First-principles data

Formula, Space group, System, Method, Remark, τ_ideal/G
GaN, #186, "wurtzite phase, under pure shear stress on the (10-10) plane in the [0001] direction", DFT-r2SCAN, this method missed its lab check; in r2SCAN an instability sets in before the peak, 0.293